DFT results

Nb2SnSiAs2 [P21/m] (2 + 2 superlattice) was studied in r²SCAN, where its average distance between Sn and its 8 nearest neighbours equals 2.771 angstrom and its average distance between Si and its 8 nearest neighbours equals 2.647 angstrom.

Within HSE06, Ir$_{2}$Mg$_{2}$TiVZn$_{2}$ [P-4m2, #115] ((1+1) SL) is found to have an E$_{form}$ of -0.4 eV per atom.

AsCaH [R3m, #160] was studied in BLYP, where its V/N equals 20 Å³/atom.

Within r²SCAN, La2TeSO2 [C2/m] (4 + 4 superlattice) is found to have a calculated electronic band gap of 0.6 eV.

Fe2CoNi4W [P4/mmm] (2 + 2 superlattice) was studied in GAM, where its density of states within about 0.4 eV of the Fermi energy equals 0.983 states/eV per atom, its spin polarisation in the vicinity of the Fermi level equals -43.87 % and its highest spin magnetic moment among all atomic sites equals 2.993 μB.

FeHf$_{6}$Se$_{2}$ [P-62m, #189] was studied in r2SCAN+rVV10, where its density of states within about 0.4 eV of the Fermi energy equals 0.603 states/eV per atom.

Within LDA, Mn$_{3}$RhZr$_{4}$ [P4/mmm, #123] (remark: doubtful: it includes the strain energy of another functional's geometry) is found to have an E$_{form}$ of 0.0 eV per atom.

BPt$_{3}$Sr [P4mm, #99] was studied in r²SCAN, where its a-axis length equals 4.057 angstrom, its c lattice constant equals 5.024 angstrom, its density equals 13.73 g/cm3, its average distance from each atom to its closest neighbor equals 2.310 angstrom and its average distance between B and its 5 nearest neighbours equals 2.200 angstrom.

Cl$_{6}$HfTi [P-31m, #162] was studied in rev-vdW-DF2 (remark: doubtful: the k-mesh, or the interpolation on it, may be too coarse), where its magnetization M equals 0.1 Bohr magnetons per atom.

Ir$_{2}$Pb$_{3}$ [P-3m1, #164] was studied in PBEsol, where its density of states within about 0.4 eV of the Fermi energy equals 0.474 states/eV per atom, its Hill shear modulus equals 24.91 GPa, its VRH Young's modulus equals 69.72 GPa, its second-order elastic constant C$_{11}$ equals 145.8 GPa, its second-order elastic constant C$_{12}$ equals 104.5 GPa and its second-order elastic constant C$_{13}$ equals 106.7 GPa.

MgNbFeCo [P4/mmm] (2 + 2 superlattice) was studied in PBEsol, where its E$_{form}$ equals 0.0 eV per atom.

Within SevenNet-l3i5 (machine-learned potential), Co$_{4}$FeGa$_{2}$Zn [P4/mmm, #123] is found to have a second-order elastic constant C$_{44}$ of 102.7 GPa, a frequency of the highest optical mode at Γ in the computed cell of 281.1 cm⁻¹, an isotropic Poisson ratio (VRH) of 0.365, a longitudinal acoustic velocity (polycrystalline average) of 5.348 km s⁻¹, an aggregate shear-wave velocity V$_{S}$ of 2.467 km s⁻¹ and an elastic Debye temperature θ$_{D}$ of 362.8 K.

Co$_{2}$GeSiZr [Cmmm, #65] ((1+1) SL) was studied in WC, where its density of states within about 0.4 eV of the Fermi energy equals 0.675 states/eV per atom.

AlMoNbW [P4/mmm, #123] ((1+1) SL) was studied in HSE06, where its V/N equals 16 Å³/atom.

Within HSE06, NaPoS$_{2}$ [I4$_{1}$/amd, #141] (remark: doubtful: it includes the strain energy of another functional's geometry) is found to have an E$_{form}$ of -0.5 eV per atom.

Ag$_{2}$LuTe$_{4}$Y [P-3m1, #164] ((1+1) SL) was studied in HSE06, where its calculated electronic band gap equals 1.3 eV.